## the reactant complex of the gas-phase silylation YCl3 + SiH4 → Y(SiH3)Cl2 + HCl, singlet
r2SCAN-D4//ωB97X-D3(BJ) results
remark: not checked against measurements
enthalpy at 298 K relative to the separated reactants: -36.7 kJ/mol

## encounter complex in the gas-phase protolytic reaction of SiHCl3 with (CH3)2NNH2 yielding SiCl3NHN(CH3)2 and H2, spin-zero state
PBE0-D3(BJ)//ωB97X-D3(BJ) results
remark: not checked against measurements
enthalpy at 298 K relative to the separated reactants: -27.5 kJ/mol

## reactant complex of the gas-phase protolysis WH2Cp2 + CH3OH → WH(CH3O)Cp2 + H2, spin-zero state
PBE0-D3(BJ)//ωB97X-D3(BJ) results
remark: not checked against measurements
enthalpy at 298 K relative to the separated reactants: -30.5 kJ/mol

## reactant complex of the gas-phase ligand exchange TiCpCl3 + BH3 → TiHCpCl2 + BH2Cl, spin-zero state
ωB97M-V//ωB97X-D3(BJ) results
remark: not checked against measurements
enthalpy at 298 K relative to the separated reactants: -26.2 kJ/mol